Simulation summary

## Cs2LiMnO4 in Cmc21
HSE06 results
max. abs. magnetic moment per Mn atom (within atomic spheres): 1.56 μB